Calculated properties

- amorphous In-Ga-Zn-O (In:Ga:Zn = 3:1:2), Ga atom (bonded to 4 O at 1.84 to 1.88 Å), defect-free, quenched sample 6: HSE06 on r²SCAN geometries (remark: such values missed their lab check; a learned potential made the glass) ⁷¹Ga quadrupolar coupling constant C_Q 21.0 MHz
- MgO, pair made of boron at the magnesium position and fluorine at the oxygen position, charge +1, Cs symmetry, local vibrational mode: the highest of 3, mainly a stretch of O-B: r²SCAN (remark: its lab check passed, but had no case like this) isotopic shift Δν in the harmonic approximation (¹⁰B relative to ¹¹B at the B atom of the defect) 26.8 1/cm, harmonic isotopic shift on replacing ¹⁶O with ¹⁸O at a site 1.52 Å from the defect's B -7.3 1/cm
- layered hexagonal (held flat) GaN with Sc on 8.33% of the cation sites, clamped to the wurtzite phase's (0001) plane at +2% biaxial strain, one quasi-random Ga44Sc4N48 cell: r²SCAN (remark: the same calculation in HSE06 missed its lab check) calculated bandgap energy (counting any defect levels) 2.10 eV
- O vacancy–SH complex near the amorphous SiO2/amorphous InGaZnO4 interface (model 2), 1.2 Å into the amorphous InGaZnO4 from interface 1: r²SCAN (remark: one site in one model; shallow levels aren't counted; the passivant doesn't stay bonded at the defect; includes a wider rearrangement of the stack) q for E_VBM ≤ E_F ≤ E_CBM in a-InGaZnO4 1 e
- fluorinated α-Al2O3(0001), with 15.3 F per nm², reaction Al(C2H5)* + 2 F* → Al vacancy + AlF2(C2H5)(g) at a top Al atom (originally bonded to 3 O and 3 F), 1.37 nm² cell: r²SCAN+rVV10 (remark: not checked against measurements) etch product desorption energy 3.46 eV
- substitutional P on an In site near the HfO2/InP(001) interface with In-terminated InP, 3.6 Å into the InP from interface 1, the upper cation-terminated (001) face of InP against HfO2, at a site bonded to 4 P: HSE06 (remark: one site in one model) total spin moment in charge state 0 0.00 Bohr magnetons, length of the shortest bond formed by the P atom, with P, in the 0 charge state 2.264 Å, intrinsic atomic orbital (IAO) partial charge of P in charge state 0 0.18 e
- lone Ir atom on a free-standing graphene membrane with a 21.8° tilt grain boundary consisting of pentagons and heptagons, where it lands: r²SCAN+rVV10 net Bader charge of Ir 0.15 e, closest Ir–C distance 2.00 Å
- bare RuAl(110), C atom (in C2H5; bonded to 3 H and C, and to Ru of the surface; one of 2 alike) of reacted GaEt3 (split into C2H5Ga (on Al and Ru) and 2 × C2H5 (on Ru)), coverage 1.00 per nm²: RPBE ΔSCF on r²SCAN+rVV10 geometries (remark: its lab check passed, but had no case like this; other products may be lower) C 1s core-level binding energy relative to E_F (calibrated against one experimental peak) 285.26 eV
- TiSi(210) surface reaction CH3CHCHC* → CH2CHCHC* + H* (Si-terminated slab, cell edges b < c < a): harmonic transition-state theory on RPBE//rev-vdW-DF2 log10 of the rate constant of the forward reaction in s⁻¹ at 200 °C 0.8, log10 of the rate constant of the forward reaction in s⁻¹ at 300 °C 2.8, log10 of the rate constant of the forward reaction in s⁻¹ at 400 °C 4.3, log10(k_rev/s⁻¹) at 300 °C, per site at unit coverages 8.5
- Heusler SnCuRh2 (space group No. 225), r2SCAN structure: HSE06 v_F (Fermi-surface average) 8.93 ×10⁵ m/s
- gas-phase ion-pair formation e⁻ + Si(allyl)F3 → SiF3⁻ + allyl⁺ + e⁻: r²SCAN-D4//ωB97X-D3(BJ) (remark: not checked against measurements) thermochemical reaction threshold ΔE(0 K) 9.37 eV
- amorphous In-Ga-Zn oxide (In:Ga:Zn = 5:1:6), hydroxyl's O at interstitial H (charge -1; with two electrons trapped on metals): LAK ΔSCF on r²SCAN geometries (remark: a learned potential made the glass; most sites may ionize in a larger cell; some sites aren't minima in HSE06; most sites include a lasting rearrangement of the glass; most sites are probably less stable than at charge +1) dispersion (1 s.d.) of oxygen 1s core-level shifts among 16 sites 0.60 eV